Calculated properties

| compound | case | theory | remark | closest Th-Ir separation at the solute atom [Å] | net Bader charge of the Th solute [e] | V_Voronoi of the Th solute [Å^3] |
|---|---|---|---|---|---|---|
| Th at the coincidence-site-lattice interface Ir(111)/bcc Ta(110) | minimum-energy site, one solute / 0.77 nm², 6:5 surface supercell match, θ = 19.5°, Ta strains 0.8% and -1.3% | r2SCAN | an idealized interface, with no sites tried inside the Ta | 2.76 | 1.71 | 16.3 |